DFT results

2H-MoSe$_{2}$ (P63/mmc) substitutionally doped with chlorine to 6.7×10²⁰ cm⁻³ (2.08% of the selenium sites), bulk layered crystal, periodic array of neutral dopants, at the undoped r2SCAN+rVV10 lattice, no spin-orbit coupling / r2SCAN on r2SCAN+rVV10 geometries (remark: not checked against measurements) / ε$_{F}$ − ε$_{c}$ for rigid undoped-host bands at matched electron concentration: 0.132 eV / density of states at E$_{F}$ with the host bands unperturbed and E$_{F}$ shifted to give the same electron concentration: 8.1e+21 per eV per cm³
elementary step CH$_{3}$OH* → CH$_{3}$O* + H* over Ru(0001) in the presence of 1.3 adsorbed PhEt molecules per nm², 1.59 nm² cell, PhEt: ethylbenzene / r2SCAN+rVV10//rev-vdW-DF2 (remark: not checked against measurements) / Δ$_{r}$E for separately adsorbed species: -0.69 eV
HCN(ad) → CN(ad) + H(ad) on Al/Ni-terminated NiAl(110) precovered with Al(CH$_{3}$) at 7.5 × 10¹⁴ cm⁻², 0.94 nm² cell / harmonic transition-state theory on r2SCAN+rVV10//rev-vdW-DF2 (remark: the same calculation in rev-vdW-DF2 missed its lab check on clean surfaces' barriers; an adsorbed state may be short-lived; the barrier may be too high, as the path starts above the reactants' lowest state; the saddle has no imaginary mode on a rigid slab; the layer rearranges into a higher form than its reference, and a lower one may exist; may be too fast, as any rise to the separated fragments isn't counted) / log10(k$_{1}$/s⁻¹), forward step, T = 200 °C: -7.3 / log10(k$_{1}$/s⁻¹), forward step, T = 300 °C: -3.6 / log10(k$_{1}$/s⁻¹), forward step, T = 400 °C: -1.0
non-crystalline HfO$_{2}$ with 6.7 surface OH groups per square nanometer, reaction O-H* + Ru(tmm)(CO)3 → O-Ru(CO)3(tmm·H)* (Ru(tmm)(CO)3 = tricarbonyl(trimethylenemethane)ruthenium) at a full inhibitor layer of butylphosphonic acid (bound by BuPO3H2 + OH* → PC4H10O3* + H2O; 3.3 per nm²), 1.19 nm² cell / r2SCAN+rVV10 (remark: not checked against measurements; one patch of a glass that a learned potential made) / reaction energy with the products still adsorbed, referenced to the separated reactants: 0.54 eV
am-In$_{2}$O$_{3}$, In atom (neighbours O at 2.12, 2.14, 2.15, 2.18 and 2.18 Å; nearest metal In at 3.18 Å; 2.69 Å from the defect) at interstitial H (charge +1; as a hydroxyl; nearest metals In at 2.7 Å, In at 2.7 Å, In at 2.8 Å, In at 3.1 Å and In at 3.3 Å) / r2SCAN ΔSCF (remark: not checked against measurements; a learned potential made the glass; includes a lasting rearrangement of the glass; without the cell's charged background, about 0.2 eV higher per unit of positive charge) / In 3d core-level binding energy shift relative to the In average in the defect-free film: 0.60 eV
the gas-phase dissociative ionization e⁻ + TiCl(OEt) → TiCl⁺ + OEt + 2 e⁻ / PBE0-D3(BJ)//ωB97X-D3(BJ) (remark: not checked against measurements; a structure keeps a stray imaginary mode) / thermochemical reaction threshold ΔE(0 K): 11.67 eV
wz-AlN:Mg,Si with 8.33% Mg and 8.33% Si as percentages of all cation sites, (0001) film at +2% biaxial strain, one quasi-random Al40Mg4Si4N48 cell / r²SCAN (remark: not checked against measurements) / v$_{L}$ along c at constant D: 10.46 km s⁻¹
reaction Ir(MeCp)(cod)* → Ir(cyclo[CCH2CH2CHCHCH2CH2CH])(MeCp)* + H* on Ir(111) precovered with 5.6 NH per nm², 1.61 nm² cell, cod: 1,5-cyclooctadiene / harmonic transition-state theory on RPBE//rev-vdW-DF2 (remark: the layer has a lower arrangement that the search missed; the search may have missed a lower arrangement of the layer; may be too fast, as any rise to the separated fragments isn't counted; the reactant is unbound in this method, so this means little) / log10(k$_{1}$/s⁻¹), forward step, T = 200 °C: -4.1 / log10(k$_{1}$/s⁻¹), forward step, T = 300 °C: -1.1 / log10(k$_{1}$/s⁻¹), forward step, T = 400 °C: 1.0
HfO$_{2}$/nitrided-SiO$_{2}$ gate stack on Si(001), O atom (bonded to 2 Si at 1.62 to 1.72 Å with an angle of 144°; 3.4 Å from the defect's centre; 1.2 Å into the amorphous SiO2 from the Si/SiO2 interface at the channel's lower face) at a Si dangling bond (backed by three Si) (charge -1; 0.2 Å into the Si from the Si/SiO2 interface at the channel's lower face) in a stack / HSE06 ΔSCF (remark: atoms' shifts narrowly missed their lab check; one small model of the interface) / XPS binding-energy shift of O 1s from the same atom's defect-free value: -0.52 eV
dried amorphous SiO$_{2}$ surface exposing strained Si sites (free OH density 1.4 nm⁻²), reaction MoOCl4 → MoOCl2* + Cl* + Cl* (in which further bonds part too, opening one of the surface's Si-O bonds), 1.45 nm² cell / rev-vdW-DF2//r2SCAN+rVV10 (remark: r2SCAN+rVV10 missed its lab check on barriers; a lower path may exist; one patch of a glass that a learned potential made; the slab has a lower form) / surface reaction barrier starting from the adsorbed state: 0.02 eV / ΔE$_{TS}$ (vs. separated reactants): -0.69 eV
cubic C (No. 227), interstitial Fe ($\mathrm{Fe_{i}}$), charge +1, 1 unpaired electron, no free-carrier scattering, 1e20 defects/cm³ / PBEsol (partly with r2SCAN force constants) + T-matrix and Boltzmann transport (remark: the same calculation in r2SCAN missed its lab check on dopants that give free carriers; leaves out scattering by the defect's spin or reorientation; from a small supercell, whose images affect the defect strongly) / lattice thermal conductivity at room temperature with a boundary scattering length of 20 nm: 54.6 W/m·K / lattice thermal conductivity at room temperature with a boundary scattering length of 100 nm: 118 W/m·K / lattice thermal conductivity at room temperature with a boundary scattering length of 1000 nm: 190 W/m·K
H-passivated Si(001)-(2×1) with +3.0% biaxial in-plane strain, reaction BH3(g) + H* → BH2* + H2(g) (exchange with a surface group; the two bonds swap partners) at a surface Si atom, 2.51 nm² cell / ωB97M-V//r2SCAN+rVV10 (remark: not checked against measurements; a higher saddle may lie on the way; the saddle covers only a later part of the step) / barrier height referenced to the adsorbed state: 0.73 eV / relative energy of the transition state (zero = separated reactants): 0.03 eV / E$_{b}$,rev referenced to the adsorbed products: 0.04 eV / effective energy barrier including the desorption step (largest climb from any state to any later state): 0.75 eV
am-InGaZnO$_{4}$, O atom (of a hydroxyl; neighbours Zn at 2.00 Å (which has 4 O), Zn at 2.03 Å (4 O), Zn at 2.04 Å (4 O); H at 0.978 Å; 0.98 Å from the defect) at interstitial H (charge +1; as a hydroxyl; nearest metals Zn at 2.3 Å, Zn at 2.6 Å, Zn at 2.6 Å, Zn at 2.7 Å and Ga at 2.8 Å) / LAK ΔSCF on r2SCAN geometries (remark: a learned potential made the glass; without the cell's charged background, about 0.2 eV higher per unit of positive charge) / O 1s core-level binding energy shift relative to the O average in the defect-free film: 1.04 eV
two H at a single O vacancy site in amorphous In Zn oxide with In and Zn in the atomic ratio 1:5, mean over sites / HSE06 (relaxed in HSE06) (remark: a learned potential made the glass; not checked against measurements; in r2SCAN it would probably ionise first at some sites; a larger cell would probably lower r2SCAN's barrier at most sites) / minimum single-hop activation energy for 2 M–H → H$_{2}$ (q = 0): 1.40 eV
uncovered (111) face of CoSi$_{2}$ with a terminal silicon–cobalt–silicon trilayer, C atom (bonded to H and C, and to Si and Co of the surface; one of 2 alike) of intact adsorbed C2H2, coverage 0.91 per nm² / r2SCAN on r2SCAN+rVV10 geometries / ground-state QTAIM charge of C: -0.79 e / QTAIM charge of C in the presence of the core hole, including the hole's charge: -1.46 e / core-hole-induced increase in the adsorbate's Bader electron count (overestimates CT): 0.81
the gas-phase ligand exchange ZnCl2 + Si2H6 → ZnHCl + SiH3SiH2Cl / r2SCAN-D4//ωB97X-D3(BJ) (remark: not checked against measurements) / enthalpy barrier at 298 K with respect to the free reactants on the singlet potential energy surface: 79.9 kJ/mol
aqueous [MnF2(OH)(H2O)]⁻, distorted tetrahedral, sextet / B3LYP-D4/C-PCM with no outer waters / O–H bond length for the most positively charged H: 0.971 Å / vibrational zero-point energy: 98.3 kJ/mol / number of atoms coordinated to Mn: 4
substitutional Y_Hf defect at the (010) 180° domain wall of Pca2_1 Hf$_{0.5}$Zr$_{0.5}$O$_{2}$, with the tetragonal pattern reversed and the polar layers in register, which is locally Pbca, cations ordered in planes that alternate along c, charge -1, defect at (0, 0, 0) of the non-polar parent's cell, one defect per 53 Å² of wall, wall moving with oxygen crossing the cation plane / r2SCAN+rVV10 (remark: not checked against measurements) / DW migration barrier, defect-free, same wall area: 0.743 eV
formation of the BH(NH$_{3}$)⁺/H⁻ ion pair in electron collisions with free BH$_{2}$(NH$_{3}$) molecules / B2GP-PLYP-D3(BJ)//ωB97X-D3(BJ) (remark: not checked against measurements) / thermochemical reaction threshold ΔE(0 K): 9.69 eV
the gas-phase reaction SbMe2(OMe) → SbMe2 + OMe / PBE0-D3(BJ) (remark: not checked against measurements) / BDE_298: 271.6 kJ/mol / molar reaction entropy Δ_rS_m at 298 K and 1 bar: 156 J/(mol K)
a shorted capacitor of wurtzite AlN (0001) between Si-ended CoSi2(001) electrodes, 8 cation planes thick, fluorite-type CoSi2 strained to fit the film, abrupt single-domain model, at the interface that the polarization points toward / r2SCAN+rVV10 (remark: not checked against measurements; an electrode reconstructed) / interfacial separation (outermost film cations to first electrode plane): 2.48 Å / intralayer buckling of the electrode's 1st layer: 0.10 Å / area-normalized Bader charge of the adjacent half-electrode: -5.68 e/nm² / mean Bader charge on the outermost nitrogen atoms of the film: -2.40 e / greatest out-of-plane protrusion of the film's N atoms past its interfacial cation layer: -0.58 Å
wurtzite GaN with Zn on 12.5% of the cation sites and Zr on 12.5% of the cation sites, stress-free, one quasi-random Ga36Zn6Zr6N48 cell / r2SCAN+rVV10 (remark: not checked against measurements) / a: 3.248 Å / c: 5.197 Å
the reaction cyclo[CCCHCHCH]* → CCHCHCHC* on Al-terminated Al3Ta(110) / optB88-vdW//rev-vdW-DF2 (remark: not checked against measurements) / Δ$_{r}$E for separately adsorbed species: 0.20 eV
isolated Sb⁰–Ba⁰ atom pair, lowest electronic state found, classical scattering by the repulsive part of the potential, Ba striking Sb at rest, by laboratory energy / scalar-relativistic r2SCAN (remark: not checked against measurements) / nuclear stopping cross section at 213 eV: 671 eV Å² / nuclear stopping cross section at 638 eV: 1240 eV Å² / nuclear stopping cross section at 2128 eV: 2280 eV Å² / nuclear stopping cross section at 6384 eV: 3630 eV Å²
gaseous AsH2(NHtBu), name: (tert-butylamino)arsine / PBE0-D3(BJ)//ωB97X-D3(BJ) (remark: not checked against measurements; the ion is at best metastable) / ionization energy (adiabatic): 7.73 eV
cubic RuAl (No. 221), in uniaxial strain normal to (110), lateral lattice held / r²SCAN (remark: run without spin, though a magnetic state lies lower at the highest stress; past the first instability in r2SCAN) / stiffness of the softest long-wavelength acoustic mode at a tensile strain of 18%: 26.9 GPa / stiffness of the softest long-wavelength acoustic mode at a tensile strain of 21%: 17.8 GPa
hexagonal ZnO (P63mc) in which F substitutes for 2.08% of the O (dopant concentration 8.8×10²⁰ cm⁻³), periodic array of neutral dopants, at the undoped r2SCAN lattice / r²SCAN (remark: not checked against measurements) / average relative lattice constant change expected on relaxing the supercell: 0.202 % / c-axis lattice strain upon cell relaxation: 0.290 % / stress-free strain perpendicular to c: 0.159 % / dopant lattice expansion coefficient β = (Δa/a)/N: 2.30 Å^3 / computed lattice-strain contribution to the doping-induced band gap change: -0.011 eV
Σ61 (11 1 0)[001] symmetric tilt grain boundary in bcc Ta / PBEsol + spin-orbit coupling + Landauer transport (remark: the same calculation in r2SCAN missed its lab check) / specific resistance: 0.310 fΩ m² / R̄: 35.9 % / Landauer–Büttiker conductance per unit area: 1.159 ×10¹⁵ S/m²
SiO$_{2}$ on strained Si$_{0.75}$Ge$_{0.25}$(001), lattice-matched in-plane to Si, Si dangling bond (backed by two Si and one Ge, a centre of the Pb family) near the interface, 0.9 Å into the Si0.75Ge0.25 from interface 1 / HSE06 (remark: one site in one model; this method failed its lab check on Si and SiC) / effective Hubbard correlation energy U of the defect at charge 0: 0.77 eV
Y+Ta co-substituted ZrO$_{2}$ with the tetragonal P42/nmc structure (cation-site fractions: 3.12% Y, 3.12% Ta), stress-free, one quasi-random Zr30YTaO64 cell / r2SCAN+rVV10 (remark: this method missed its lab check; functionals disagree widely) / mean static k value at fixed strain: 56.3 / smallest eigenvalue of the static ε$_{r}$ tensor at zero strain change: 19.3 / intermediate principal value of the clamped static dielectric tensor: 70.9 / ε$_{max}$^S (static, largest principal value): 78.6
WF6 adsorbed on bare β-Ga2O3(010), coverage 0.73 per nm², intact / r2SCAN+rVV10 (remark: not checked against measurements; the surface is metastable, as it has a lower form; at best metastable, as a reacted form is lower in r2SCAN+rVV10; a bond of the surface opens) / ΔE$_{ads}$ (negative means binding): -2.76 eV
single Co atom on free-standing ML 1T-TiS$_{2}$ with a top-bottom S vacancy pair at the shortest possible separation / rev-vdW-DF2 on r2SCAN+rVV10 geometries (remark: the same calculation in r2SCAN+rVV10 missed its lab check; includes a lasting relaxation of the sheet; the empty opening is metastable) / binding energy at the global-minimum site with respect to the free atom, positive if bound: 4.80 eV / energy of the transition state for crossing the sheet, with the free atom as zero: -3.16 eV / energy relative to an adatom on the pristine sheet at its deepest site: -0.34 eV / transition-state energy for passing through the sheet, relative to an adatom on the pristine sheet: 1.30 eV